Simulation summary

compound, space group, system, method, remark, result
H interstitial near the interfaces of HfO2 on SiO2 on Si(001), -, "1.3 Å inside amorphous SiO2 from interface 1 between SiO2 and the upper (001) surface of Si, coordinated by 1 Si (q = +1) or 1 Si (q = -1)", HSE06, one site in one model; shallow levels aren't counted; its rebonding leaves an atom further out short of a bond, "stable defect charge at EF − EV = 0, with EV that of Si 1 e; defect charge state with the Fermi level at the Si conduction band edge -1 e"
ZnInGaO4, R3m, "Ta on Ga's site, ordered model, charge +2, no free-carrier scattering, 1e20 defects/cm³", r2SCAN + T-matrix and Boltzmann transport, "this method missed its lab check on dopants that give free carriers; the real, disordered material conducts heat much less well", "average phonon-defect relaxation rate 1/τ at 1.5 THz, mass mismatch only 1.9 ns⁻¹"
amorphous phase of In-Ga-Zn-O with 1:1:4 cation stoichiometry, -, "O atom (of a hydroxyl; neighbours Zn at 1.97 Å (which has 4 O), Zn at 2.08 Å (5 O), Zn at 2.21 Å (5 O); H at 0.976 Å; 0.98 Å from the defect) at interstitial H (charge +1; as a hydroxyl; nearest metals Zn at 2.4 Å, Zn at 2.5 Å, Zn at 2.5 Å, Zn at 2.7 Å and In at 3.2 Å)", HSE06 on r2SCAN geometries, such values missed their lab check; a learned potential made the glass, ¹⁷O C_Q -5.74 MHz; electric field gradient asymmetry parameter 0.55
lateral Bi diffusion within the coincidence-lattice interface of Rh(111) on Ti-terminated TiN(111), -, "near-coincidence 16:13 cell, rotated through 13.9°, TiN layer under -0.4% and -0.4% in-plane strain", PBEsol, the same calculation in r2SCAN missed its lab check; an idealized interface, energy difference between substitutional Bi and the most stable state of Bi there 0.00 eV; substitutional bismuth–rhodium vacancy pair energy relative to the most stable bismuth state there 1.04 eV